Crystal, Case, Theory, Remark, Result
bilayer of boron phosphide on WSSe (Se-W-S from the bottom) sliding from AbA Bc to AbA Ca stacking, "stacking written from the bottom layer up, anion sites capitalized, lattice mismatch fully accommodated by strain", LDA, "not checked against measurements; only one of the two stackings is stable, so it can't switch", change in the potential step ΔV = V(vacuum above) − V(vacuum below) -11.1 mV; half the magnitude of the change in 2D out-of-plane polarization on switching 0.049 pC/m
WSSe (Se-W-S upward) sliding atop WSSe (S-W-Se upward) from AbA BcB to AbA CaC stacking, "layers pressed together at 4 GPa, registry given from bottom to top, anions as capital letters", HSE06-D3(BJ) on r²SCAN+rVV10 geometries, not checked against measurements, change in the potential step ΔV = V(vacuum above) − V(vacuum below) 149.5 mV; half the magnitude of the change in 2D out-of-plane polarization on switching 0.662 pC/m
a bilayer of GaSe-type Ga2SSe (S-Ga-Ga-Se from the bottom) on GaS sliding from AbbA BccB to AbbA CaaC stacking, "sites lettered from the bottom, anions in capitals, strained to a common lattice", HSE06-D3(BJ) on r²SCAN+rVV10 geometries, not checked against measurements, change in the potential step ΔV = V(vacuum above) − V(vacuum below) 7.7 mV; half the magnitude of the change in 2D out-of-plane polarization on switching 0.034 pC/m
bilayer of GaSe-type Ga2SSe (S-Ga-Ga-Se from the bottom) on ZrS2 sliding from AbC AbbA to AbC BccB stacking, "stacking written from the bottom layer up, anion sites capitalized, lattice mismatch fully accommodated by strain", HSE06-D3(BJ) on r²SCAN+rVV10 geometries, not checked against measurements, change in the potential step ΔV = V(vacuum above) − V(vacuum below) -6.0 mV; half the magnitude of the change in 2D out-of-plane polarization on switching 0.027 pC/m
bilayer of GaSe-type GaInS2 (S-In-Ga-S from the bottom) on HfSe2 sliding from AbC AccA to AbC BaaB stacking, "stacking written from the bottom layer up, anion sites capitalized, lattice mismatch fully accommodated by strain", HSE06-D3(BJ) on r²SCAN+rVV10 geometries, not checked against measurements, change in the potential step ΔV = V(vacuum above) − V(vacuum below) -36.4 mV; half the magnitude of the change in 2D out-of-plane polarization on switching 0.161 pC/m
bilayer of H-WSTe (S-W-Te from the bottom) sliding from AbA BcB to AbA CaC stacking, "anion positions in capital letters, lowest atomic plane first", LDA, "not checked against measurements; rough, as the gap is nearly or fully closed", change in the potential step ΔV = V(vacuum above) − V(vacuum below) 136.4 mV; half the magnitude of the change in 2D out-of-plane polarization on switching 0.604 pC/m; sliding barrier out of AbA BcB stacking 32.22 meV per unit cell; sliding barrier per area (out of AbA BcB stacking) 3.417 meV/Å²; energy barrier for sliding out of AbA CaC stacking 9.90 meV per unit cell; peak interlayer shear stress (out of AbA BcB stacking) 825 MPa
"α-In₂Se₃-prototype In₂Te₃ bilayer (top layer fourfold side down, bottom layer fourfold side up) sliding from AcBbA BcCaB to AcBbA CaAbC", "anion positions in capital letters, lowest atomic plane first", HSE06-D3(BJ) on r²SCAN+rVV10 geometries, "not checked against measurements; a layer's own planes slip at some shifts, so it may keep its form only by symmetry", change in the potential step ΔV = V(vacuum above) − V(vacuum below) 58.0 mV; half the magnitude of the change in 2D out-of-plane polarization on switching 0.257 pC/m
a bilayer of GaSe-type GaInS2 (S-In-Ga-S from the bottom) on SnS2 sliding from AbC AccA to AbC BaaB stacking, "sites lettered from the bottom, anions in capitals, strained to a common lattice", HSE06-D3(BJ) on r²SCAN+rVV10 geometries, not checked against measurements, change in the potential step ΔV = V(vacuum above) − V(vacuum below) -15.4 mV; half the magnitude of the change in 2D out-of-plane polarization on switching 0.068 pC/m
an antiparallel bilayer of H-WTe2 on ZrS2 sliding from AbC AcA to AbC BaB stacking, "sites lettered from the bottom, anions in capitals, strained to a common lattice", LDA, "not checked against measurements; rough, as the gap is nearly or fully closed", change in the potential step ΔV = V(vacuum above) − V(vacuum below) -58.1 mV; half the magnitude of the change in 2D out-of-plane polarization on switching 0.257 pC/m; sliding barrier (out of AbC AcA stacking) 52.67 meV per unit cell; sliding barrier per area (out of AbC AcA stacking) 4.870 meV/Å²; interlayer sliding energy barrier Eb from AbC BaB stacking order 0.80 meV per unit cell; peak interlayer shear stress (out of AbC AcA stacking) 825 MPa
bilayer of α-In2Se3-type Ga2Te3 (fourfold side down) sliding from AbBcA BcCaB to AbBcA CaAbC stacking, "anion positions in capital letters, lowest atomic plane first", optB86b-vdW, "not checked against measurements; rough, as the gap is nearly or fully closed; a layer's own planes slip at some shifts, so it may keep its form only by symmetry", change in the potential step ΔV = V(vacuum above) − V(vacuum below) 53.5 mV; half the magnitude of the change in 2D out-of-plane polarization on switching 0.237 pC/m